Calculated properties

Crystal	Symmetry	Functional	Result
Pt2NiAl	P4/mmm	r2SCAN	Pt 5d partial density of states at the Fermi level per eV per Pt atom 0.29; Ni 3d partial density of states at the Fermi level per eV per Ni atom 0.72; Al 3p partial density of states at the Fermi level per eV per Al atom 0.094
LaCoRuGe2	I-4m2, no. 119	r2SCAN	La 5d partial density of states at the Fermi level per eV per La atom 0.80; La 4f partial density of states at the Fermi level per eV per La atom 0.081; Co 3d partial density of states at the Fermi level per eV per Co atom 0.66; Ru 4d partial density of states at the Fermi level per eV per Ru atom 0.53; Ge 4s partial density of states at the Fermi level per eV per Ge atom 0.031; Ge 4p partial density of states at the Fermi level per eV per Ge atom 0.24
K3Au5Pb	Imma, no. 74	r2SCAN	Au 5d partial density of states at the Fermi level per eV per Au atom 0.043; Pb 6s partial density of states at the Fermi level per eV per Pb atom 0.077; Pb 6p partial density of states at the Fermi level per eV per Pb atom 0.45
Ca3Au4Zn7	C2/m, no. 12	r2SCAN	Ca 3d partial density of states at the Fermi level per eV per Ca atom 0.51; Au 5d partial density of states at the Fermi level per eV per Au atom 0.054; Zn 3d partial density of states at the Fermi level per eV per Zn atom 0.006
La4SbTe2S	P2/m	r2SCAN+rVV10	S 3p partial density of states at the Fermi level per eV per S atom 0.034
YbCu2Mo3O12	P21/m, no. 11	r2SCAN+U	Yb 5d partial density of states at the Fermi level per eV per Yb atom 0.026; Yb 4f partial density of states at the Fermi level per eV per Yb atom 3.42; Cu 3d partial density of states at the Fermi level per eV per Cu atom 1.04; Mo 4d partial density of states at the Fermi level per eV per Mo atom 0.15; O 2p partial density of states at the Fermi level per eV per O atom 0.046
PtAuGe3	C2/m, no. 12	r2SCAN	Pt 5d partial density of states at the Fermi level per eV per Pt atom 0.16; Au 5d partial density of states at the Fermi level per eV per Au atom 0.095; Ge 4s partial density of states at the Fermi level per eV per Ge atom 0.041; Ge 4p partial density of states at the Fermi level per eV per Ge atom 0.42
Ca2Cu2Au	C2/m, no. 12	r2SCAN	Ca 3d partial density of states at the Fermi level per eV per Ca atom 0.41; Cu 3d partial density of states at the Fermi level per eV per Cu atom 0.061; Au 5d partial density of states at the Fermi level per eV per Au atom 0.050